DFT results

| crystal | symmetry | system | measured | theory | formation energy [eV atom⁻¹] |
|---|---|---|---|---|---|
| LiCaSb | P63mc | - | - | r2SCAN | -1.08 |
| K3VS4 | Cmc21 | no spin | - | PBE | -1.17 |
| Rb2MnF6 | P-3m1 | - | - | PBE | -2.70 |
| thallium iodide (TlI) | F-43m | NM calculation | TlI (Cmcm): formation enthalpy = -123.8 kJ/mol (298 K) | r2SCAN | -0.61 |
| CaNi3Mn4O8 | R-3m | - | - | r2SCAN | -1.74 |
| YAcS3 | Cmcm | - | - | r2SCAN | -2.50 |
| manganese thiogallate (MnGa2S4) | I-4 | - | - | r2SCAN | -0.92 |
| TiNiGe | R-3m | - | - | r2SCAN | -0.57 |
| Ba2Ta2Nb3O9 | P4/mmm | - | - | r2SCAN | -2.81 |
| TbFeSi2 | Cmcm | no spin | - | PBE | -0.61 |
| MnTaF6 | P-1 | - | - | r2SCAN+U | -3.15 |
| W2Os3Be | P63/mmc | - | - | r2SCAN | 0.16 |
| aluminum phosphide (AlP) | R3m | - | AlP (F-43m): formation enthalpy = -39.3 kcal/mol (298 K) | r2SCAN | -0.74 |
| Bi2MnGaO6 | Cm | - | - | r2SCAN+U+rVV10 | -1.70 |
| Ba3MgSb2O9 | P63/mmc | - | - | r2SCAN | -2.53 |
| KZn4As3 | P4/mmm | - | - | r2SCAN+rVV10 | -0.37 |
| ZnAlCrO4 | P-4m2 | - | - | r2SCAN+U | -2.62 |
| silica (SiO2) | C2/c | - | SiO2 (α-quartz): formation enthalpy = -910.7 kJ/mol (298 K, assessed for consistency with phase equilibria) | PBE | -2.77 |
| MgFe3B8O16 | P-4 | - | - | r2SCAN+U | -2.42 |
| Lu2HgTe4 | Fd-3m | - | - | r2SCAN+rVV10 | -1.13 |
| KAuBr3Cl | P-1 | - | - | r2SCAN+rVV10 | -0.92 |
| cesium uranate (Cs2UO4) | I4/mmm | NM calculation | Cs2UO4 (I4/mmm): formation enthalpy = -1928 kJ/mol (298.15 K) | r2SCAN+rVV10 | -2.89 |
| FeCo2Ir2 | R-3m | - | - | r2SCAN | 0.01 |
| TaNi2Si2 | I4/mmm | - | - | r2SCAN+rVV10 | -0.53 |
| hexagonal delafossite YCuO2 | - | - | - | PBE | -2.38 |
| NaCuNiF6 | P21 | - | - | r2SCAN+U | -2.21 |
| calcium zinc oxysulfide (CaZnOS) | P63mc | - | - | PBE | -1.88 |
| Mn6IrGa | P-6m2 | - | - | r2SCAN | -0.26 |
| AuCu3-type ScPd3 | - | - | - | r2SCAN | -0.87 |
| RbZn4As3 | P4/mmm | - | - | r2SCAN+rVV10 | -0.38 |
| Ba2MgCl6 | P21/c | - | - | r2SCAN+rVV10 | -2.76 |
| RbTaCl6 | C2/c | - | RbTaCl6 (phase not stated): formation enthalpy = -1363.9 kJ/mol (single crystal, 298 K) | rev-vdW-DF2 | -1.74 |